We ran r2SCAN+rVV10 on a free-standing (111) film of 5 cation layers cut from non-polar orthorhombic (Pbcn) Hf0.5Zr0.5O2 (indexed on a 4.9 × 5.7 × 5.2 Å cell, Hf and Zr in alternate planes, bare) (remark: not checked against measurements; it may have no barrier to the lower form; only metastable; the k-mesh can miss a band edge) and found that its electron affinity (from the bulk band edge, face with the higher vacuum level) is 2.63 eV and its electron affinity (from the bulk band edge, face with the lower vacuum level) is 2.47 eV.
We ran one-shot HSE06 on r2SCAN+rVV10 orbitals and geometries on a free-standing (100) slab of monoclinic (P21/c) HfO$_{2}$ with 6 cation layers (uncapped, biaxial strain: +3%) (remark: not checked against measurements; the k-mesh can miss a band edge) and found that its electron affinity (from the bulk band edge, mean of both faces) is 3.06 eV.
When a free-standing (001) slab of monoclinic (P21/c) ZrO$_{2}$ with 6 cation layers (clean surface) is calculated with r2SCAN+rVV10 (remark: not checked against measurements; the k-mesh can miss a band edge), the electron affinity (from the bulk band edge, mean of both faces) is 3.47 eV.